{"formula": "Fr9BiSb2", "sg": "Immm", "xc": "HSE06", "calculated density [g/cm^3]": 6.309, "mean nearest-neighbour distance [angstrom]": 4.094, "lattice parameter along the a axis [angstrom]": 6.730, "b [angstrom]": 9.526, "c-axis length [angstrom]": 20.20, "Bi–neighbour distance averaged over the 8 closest atoms [angstrom]": 4.175}
{"formula": "tetragonal AgPt₉Mg₂", "sg": "#123", "case": "Cu substituting for Mg, 1 out of 4", "xc": "r2SCAN", "substitution energy [eV]": 2.04}